Computed values

formula & symmetry & case & functional & result \\
\hline
Fe2PtMn9 & P4/mmm & +1.5% uniaxial strain along [100] & SevenNet-0 (machine-learned potential) & atomic volume 11.3 Å3/atom \\
Cu & Fm-3m & - & PBE & density of states within about 0.2 eV of the Fermi energy 0.305 states/eV per atom; mean Fermi velocity ⟨vF⟩ 10.88 10⁵ m/s \\
orthorhombic Ga₂NbTi & #47 & -0.75% biaxial strain in the (001) plane & SCAN & atomic volume 15.6 Å3/atom \\
cubic GeMo & #198 & - & PET-OMat-S (machine-learned potential) & ΔEf -0.12 eV/atom \\